{"formula": "L12 Cu3Al", "sg": "Pm-3m", "xc": "HSEsol+SOC", "density of states within about 0.4 eV of the Fermi level [states/eV per atom]": 0.243}
{"formula": "Zn2GeO4", "sg": "I-42d", "xc": "HSE", "calculated smallest direct gap [eV]": 3.892, "experiment": "Zn2GeO4 (R-3): band gap 4.68 eV"}
{"formula": "monoclinic Ta2Nb7", "sg": "C2/m, no. 12", "case": "+2% biaxial strain parallel to (100)", "xc": "HSE", "density of states within about 0.2 eV of the Fermi level [states/eV per atom]": 1.092, "mean in-plane stress, positive in tension [GPa]": 0.570}
{"formula": "SrCa3S4", "sg": "P4/mmm", "xc": "GGA-PBEsol", "elastic constant C13 [GPa]": 21.56, "elastic constant C33 [GPa]": 134.5, "elastic constant C44 [GPa]": 31.00, "Poisson's ratio (Hill average)": 0.227, "longitudinal speed of sound in a polycrystal [km/s]": 6.136, "transverse speed of sound in a polycrystal [km/s]": 3.647}
{"formula": "hexagonal La2AgCuSi2", "sg": "P-6m2, no. 187", "xc": "DFT-LDA", "density of states within about 0.2 eV of the Fermi level [states/eV per atom]": 0.454}
{"formula": "YScGe", "sg": "P4/nmm", "xc": "GGA-PBEsol", "remark": "without LO-TO splitting", "highest zone-center phonon frequency [cm-1]": 260}
{"formula": "monoclinic BaHfP2", "sg": "C2/m, no. 12", "xc": "optB88-vdW", "calculated band gap [eV]": 0.00}
{"formula": "trigonal Ga2Al2N3As", "sg": "P3m1, no. 156", "case": "at a pressure of 5 GPa", "xc": "r²SCAN", "remark": "without LO-TO splitting", "highest zone-center phonon frequency [cm-1]": 721}
{"formula": "tetragonal AgCu8", "sg": "I4/mmm, no. 139", "case": "+2.4% biaxial strain parallel to (001)", "xc": "HSEsol", "calculated band gap [eV]": 0.00}
{"formula": "monoclinic Ta3Ge5As", "sg": "C2, no. 5", "xc": "GGA-PBEsol", "formation energy [eV/atom]": -0.30}
{"formula": "trigonal TiWVC3", "sg": "P3m1, no. 156", "xc": "GGA-PBEsol", "remark": "without LO-TO splitting", "highest zone-center phonon frequency [cm-1]": 687}
{"formula": "AlBN2", "sg": "P-4m2", "case": "at 6 GPa", "xc": "DD-RSH-CAM", "calculated smallest direct gap [eV]": 5.327}
{"formula": "tetragonal Ti4WRu3", "sg": "P4/mmm, no. 123", "xc": "MACE-MPA-0 (machine-learned potential)", "volume [Å³/atom]": 14.9}
{"formula": "hexagonal Zn3Si", "sg": "P6_3/mmc, no. 194", "xc": "HSE12s", "volume [Å³/atom]": 15.9}
{"formula": "cubic MnZn3Se4", "sg": "P-43m, no. 215", "xc": "DFT-LDA", "formation energy [eV/atom]": -0.41}
{"formula": "tetragonal Hf2SnSb3", "sg": "P-4m2, no. 115", "xc": "HISS", "volume [Å³/atom]": 23.4}
{"formula": "Ge2SeTe", "sg": "Pmm2", "xc": "GGA-PBEsol", "remark": "without LO-TO splitting", "highest zone-center phonon frequency [cm-1]": 152}
{"formula": "orthorhombic MoCo2", "sg": "Cmcm, no. 63", "xc": "HISS+SOC", "density of states within about 0.2 eV of the Fermi level [states/eV per atom]": 0.473}
{"formula": "Heusler NbRu2Al", "case": "(001) plane strained biaxially by +1.5%, remaining dimensions unchanged", "xc": "r²SCAN", "lowest optical phonon at the zone centre (negative if imaginary) [cm⁻¹]": 189.2}
{"formula": "AuCuIn4", "sg": "P4/mmm", "case": "+1% biaxial strain in the (110) plane", "xc": "r²SCAN", "density of states within about 0.2 eV of the Fermi level [states/eV per atom]": 0.327, "energy relative to the unstrained cell [meV/atom]": 1.387, "mean in-plane stress, positive in tension [GPa]": 1.077}
{"formula": "tetragonal CaRuGa2", "sg": "P4/mmm, no. 123", "xc": "WC", "calculated band gap [eV]": 0.00}
{"formula": "cubic Cs2FeCdC6N6", "sg": "Fm-3m, no. 225", "case": "at a pressure of 4 GPa", "xc": "LAK", "calculated smallest direct gap [eV]": 4.851}
{"formula": "B2 CoFe", "xc": "DFT-LDA", "remark": "without LO-TO splitting", "highest zone-center phonon frequency [cm-1]": 250}
{"formula": "cubic Na3AgI3Br", "sg": "Pm-3m, no. 221", "xc": "HSE", "calculated smallest direct gap [eV]": 3.076, "hole mass (harmonic mean over directions) [m_e]": 0.473, "shear modulus (Hill average) [GPa]": 9.88, "Young's modulus (Hill average) [GPa]": 25.59, "elastic constant C11 [GPa]": 37.31, "elastic constant C12 [GPa]": 12.59}